First-principles data

the dissociation of adsorbed SiI(CH3)3 into adsorbed Si(CH3)3 and I on Cu(111) was studied in harmonic transition-state theory on RPBE//rev-vdW-DF2 (remark: the reactant is unbound in this method, so this means little), where its log10 of the forward rate constant in s⁻¹ at 200 °C equals 1.8, its log10 of the forward rate constant in s⁻¹ at 300 °C equals 3.6 and its log10 of the forward rate constant in s⁻¹ at 400 °C equals 4.9.